Computed values

crystal	space group	method	remark	result
CuBS2	I-42d	r2SCAN	signs depend on the cell's orientation	piezoelectric stress coefficient (e14) -0.04 C/m²; piezoelectric stress coefficient (e36) -0.19 C/m²
ScFe2BiO6	R3, #146	r2SCAN+U and HSE06	signs depend on the cell's orientation	piezoelectric stress coefficient (e11) 0.08 C/m²; piezoelectric stress coefficient (e14) 0.02 C/m²; piezoelectric stress coefficient (e15) 0.68 C/m²; piezoelectric stress coefficient (e22) 0.26 C/m²; piezoelectric stress coefficient (e31) 1.39 C/m²; piezoelectric stress coefficient (e33) 1.92 C/m²
Hf7CeO16	P1, #1	r2SCAN	signs depend on the cell's orientation	piezoelectric stress coefficient (e21) -1.34 C/m²; piezoelectric stress coefficient (e22) -1.04 C/m²; piezoelectric stress coefficient (e23) -1.67 C/m²; piezoelectric stress coefficient (e24) 0.14 C/m²; piezoelectric stress coefficient (e25) 0.10 C/m²; piezoelectric stress coefficient (e26) 0.12 C/m²
ZnFeTiP3O12	R3c, #161	r2SCAN+U and HSE06	signs depend on the cell's orientation	piezoelectric stress coefficient (e15) -0.01 C/m²; piezoelectric stress coefficient (e22) 0.00 C/m²; piezoelectric stress coefficient (e31) 0.00 C/m²; piezoelectric stress coefficient (e33) -0.21 C/m²
FeCuBi2O6	R3, #146	r2SCAN+U and HSE06	signs depend on the cell's orientation	piezoelectric stress coefficient (e11) -0.24 C/m²; piezoelectric stress coefficient (e14) 0.22 C/m²; piezoelectric stress coefficient (e15) 2.50 C/m²; piezoelectric stress coefficient (e22) 1.11 C/m²; piezoelectric stress coefficient (e31) 1.97 C/m²; piezoelectric stress coefficient (e33) 3.19 C/m²
HgCo(SCN)4	I-4	r2SCAN and HSE06	signs depend on the cell's orientation	piezoelectric stress coefficient (e14) 0.01 C/m²; piezoelectric stress coefficient (e15) 0.06 C/m²; piezoelectric stress coefficient (e31) -0.05 C/m²; piezoelectric stress coefficient (e36) -0.05 C/m²
PO2F	P212121	r2SCAN+rVV10 and r2SCAN	signs depend on the cell's orientation	piezoelectric stress coefficient (e14) 0.00 C/m²; piezoelectric stress coefficient (e25) 0.15 C/m²; piezoelectric stress coefficient (e36) 0.03 C/m²
MgSiAsP	Cc, #9	r2SCAN	signs depend on the cell's orientation	piezoelectric stress coefficient (e31) -0.25 C/m²; piezoelectric stress coefficient (e32) 0.25 C/m²; piezoelectric stress coefficient (e33) 0.00 C/m²; piezoelectric stress coefficient (e35) 0.03 C/m²
InAl2As3	Cc	r2SCAN+rVV10 and r2SCAN	signs depend on the cell's orientation	piezoelectric stress coefficient (e11) 0.01 C/m²; piezoelectric stress coefficient (e12) -0.02 C/m²; piezoelectric stress coefficient (e13) 0.01 C/m²; piezoelectric stress coefficient (e15) 0.01 C/m²; piezoelectric stress coefficient (e24) 0.01 C/m²; piezoelectric stress coefficient (e26) -0.02 C/m²
CaMg3C4O12	R32, #155	r2SCAN	signs depend on the cell's orientation	piezoelectric stress coefficient (e11) 0.41 C/m²; piezoelectric stress coefficient (e14) -0.16 C/m²
InCa3Na3P4	P6_3mc, #186	r2SCAN	signs depend on the cell's orientation	piezoelectric stress coefficient (e15) 0.13 C/m²; piezoelectric stress coefficient (e31) 0.31 C/m²; piezoelectric stress coefficient (e33) -0.39 C/m²
In2Ca3O6	Pmc2_1, #26	r2SCAN	signs depend on the cell's orientation	piezoelectric stress coefficient (e15) 0.01 C/m²; piezoelectric stress coefficient (e24) -0.09 C/m²; piezoelectric stress coefficient (e31) 0.06 C/m²; piezoelectric stress coefficient (e32) -0.33 C/m²; piezoelectric stress coefficient (e33) -0.98 C/m²
InAgGeS4	I-4, #82	r2SCAN+rVV10 and r2SCAN	signs depend on the cell's orientation	piezoelectric stress coefficient (e14) -0.22 C/m²; piezoelectric stress coefficient (e15) -0.07 C/m²; piezoelectric stress coefficient (e31) 0.11 C/m²; piezoelectric stress coefficient (e36) -0.33 C/m²
Na2NiO2	Cmc21	r2SCAN+U	signs depend on the cell's orientation	piezoelectric stress coefficient (e15) -0.15 C/m²; piezoelectric stress coefficient (e24) -0.09 C/m²; piezoelectric stress coefficient (e31) 0.07 C/m²; piezoelectric stress coefficient (e32) 0.27 C/m²; piezoelectric stress coefficient (e33) -0.20 C/m²
BaSrTeSe	R3m	r2SCAN+rVV10 and r2SCAN	signs depend on the cell's orientation	piezoelectric stress coefficient (e15) 0.04 C/m²; piezoelectric stress coefficient (e22) -0.04 C/m²; piezoelectric stress coefficient (e31) 0.05 C/m²; piezoelectric stress coefficient (e33) -0.01 C/m²
ordered Mg0.25Cd0.75Te	I-42m, #121	r2SCAN+rVV10 and r2SCAN	signs depend on the cell's orientation	piezoelectric stress coefficient (e14) 0.11 C/m²; piezoelectric stress coefficient (e36) 0.11 C/m²
In2ZnCu2S5	Cm, #8	r2SCAN	signs depend on the cell's orientation	piezoelectric stress coefficient (e31) 0.15 C/m²; piezoelectric stress coefficient (e32) -0.14 C/m²; piezoelectric stress coefficient (e33) 0.04 C/m²; piezoelectric stress coefficient (e35) 0.08 C/m²
Ba2In2O5	Pmm2	r2SCAN	signs depend on the cell's orientation	piezoelectric stress coefficient (e15) 0.32 C/m²; piezoelectric stress coefficient (e24) -0.52 C/m²; piezoelectric stress coefficient (e31) 0.24 C/m²; piezoelectric stress coefficient (e32) -0.71 C/m²; piezoelectric stress coefficient (e33) 0.33 C/m²
H3O5LiS	Pna2_1, #33	r2SCAN	signs depend on the cell's orientation	piezoelectric stress coefficient (e15) 0.12 C/m²; piezoelectric stress coefficient (e24) -0.01 C/m²; piezoelectric stress coefficient (e31) -0.13 C/m²; piezoelectric stress coefficient (e32) -0.16 C/m²; piezoelectric stress coefficient (e33) -0.13 C/m²
K3SbO3	P2_13, #198	r2SCAN	signs depend on the cell's orientation	piezoelectric stress coefficient (e14) 0.07 C/m²
magnesium zirconate	R3c, #161	r2SCAN	signs depend on the cell's orientation	piezoelectric stress coefficient (e15) 0.68 C/m²; piezoelectric stress coefficient (e22) 0.40 C/m²; piezoelectric stress coefficient (e31) -0.61 C/m²; piezoelectric stress coefficient (e33) -0.55 C/m²
SrSi6N8	Imm2, #44	r2SCAN	signs depend on the cell's orientation	piezoelectric stress coefficient (e15) -0.61 C/m²; piezoelectric stress coefficient (e24) 0.29 C/m²; piezoelectric stress coefficient (e31) -1.08 C/m²; piezoelectric stress coefficient (e32) 0.14 C/m²; piezoelectric stress coefficient (e33) -1.13 C/m²
BiNiLa	F-43m, #216	r2SCAN	signs depend on the cell's orientation	piezoelectric stress coefficient (e14) 0.26 C/m²
AlInCu2Se3S	P1, #1	r2SCAN	signs depend on the cell's orientation	piezoelectric stress coefficient (e31) 0.01 C/m²; piezoelectric stress coefficient (e32) 0.00 C/m²; piezoelectric stress coefficient (e33) 0.00 C/m²; piezoelectric stress coefficient (e34) -0.01 C/m²; piezoelectric stress coefficient (e35) 0.00 C/m²; piezoelectric stress coefficient (e36) 0.15 C/m²